When an Er(Si) center in c-Si is calculated with DD-RSH-CAM (remark: not converged with the cell's size; a charge may not be stable; this method missed its lab check; 4f levels left out), the (+/0) defect level above the top of the valence band is 0.35 eV, the (+/0) defect level below the bottom of the conduction band is 0.73 eV, the (0/-) defect level above the top of the valence band is 0.53 eV and the (0/-) defect level below the bottom of the conduction band is 0.55 eV. Measurements on Si (Fd-3m) find a defect level below the conduction band of 170 meV, or 0.17 eV (for Er, donor, Er-related defect, thermal activation energy of photocurrent, junction photocurrent spectroscopy). When a polycrystalline C11b MoSi2 interconnect line with no liner (trench twice as deep as wide, 295 K, diffuse walls, grains as long as the conductor is wide) is calculated with r²SCAN + a Boltzmann-Landauer line model (remark: not checked against measurements; some of the line model's inputs missed their lab checks; the comparison may favor copper; the grain boundaries' resistance may depend on the cell; the grain boundaries' resistance may not be converged), the resistance relative to Cu (1 nm liner) for a 10 nm wide trench is 29.0, the resistance relative to Cu (1 nm liner) for a 20 nm wide trench is 31.8 and the resistance relative to Cu (1 nm liner) for a 50 nm wide trench is 27.2. We ran r²SCAN with semicore states on an O atom (bonded to 3 In at 2.05 to 2.09 Å) (the lower in coupling of 2 such) in amorphous In2O3 (no defects, quench #2) (remark: such values missed their lab check; a learned potential made the glass) and found that its oxygen-17 quadrupolar coupling C_Q is 5.26 MHz. We ran LDA on rutile-structured TiO2 with Ti-site co-substitution of 1 Be and 2 Sb per 8-f.u. supercell (lowest-energy arrangement identified, unstressed, P1, a ≤ b in the ideal rutile setting, single-domain constant-strain response at 0 K) (remark: the same calculation in r2SCAN+rVV10 missed its lab check; the rutile cell is partly reconstructed; the cell is polar, so this may be a frozen ferroelectric's response; undoped rutile TiO2 comes out much too soft) and found that its large-signal εr (E ∥ b, ±1 MV/cm) is 37.1, its b-axis induced polarization at E = 1 MV/cm (stiffer bias polarity) is 3.13 μC/cm2, its dielectric energy density at 1 MV/cm applied in the less easily polarised sense of the b axis is 1.54 J/cm³, its induced polarisation along the b axis at 1 MV/cm (softer polarity) is 3.27 μC/cm2 and its energy stored per unit volume in a 1 MV/cm field along the softer of the ±b directions is 1.64 J/cm³. When a vacancy of C next to a vacancy of Si in 4H-SiC (space group P63mc) (4H polytype, charge +1, spin 3/2, on the hexagonal site of C and the hexagonal site of Si, about C3v symmetry, nucleus: C with 4 Si at 1.88 to 1.89 Å, 2.91 Å from the atom with the most spin, mean of 3 alike) is calculated with r²SCAN on HSE06 geometries (remark: a state with opposed spins is lower; not HSE06's ground state), the net spin within the atom's Voronoi cell is 0.044 electrons. When Ga on P's site in zinc-blende InP (space group F-43m) (net spin 2 μB at charge +2 and 3 μB at charge +1) is calculated with DD-r²SCAN + one-dimensional multiphonon theory with HSE06 coupling (remark: one charge is never the lowest (negative U); the same atoms are lower as another defect; the spin is unsure; from an extrapolated curve; other routes probably dominate; such values missed their lab check badly, and real capture can be far faster), the direct MPE electron capture cross section at room temperature (initial charge +2) is 5.3e-18 cm². We ran CCSD(T)//ωB97X-D3(BJ) on the gas-phase ion-pair formation e⁻ + BMe(NH2) → BMe⁺ + NH2⁻ + e⁻ (remark: not checked against measurements) and found that its thermodynamic energy threshold E_thr at 0 K is 12.58 eV. When an inhibitor layer of isopropanol (bound by iPrOH → C3H7O* + H*, opening a bond of the surface) on amorphous Si3N4 film surface with NH2 and NH site densities of 4.3 and 4.3 nm⁻², respectively (1.16 nm² of surface per supercell) is calculated with r²SCAN+rVV10 (remark: this method missed its lab check on layers' densities and losses; one patch of a glass that a learned potential made; sensitive to the site; the slab has a lower form; this layer may not form), the differential reaction energy per molecule between coverages of 0 and 0.9 nm⁻² is -1.88 eV.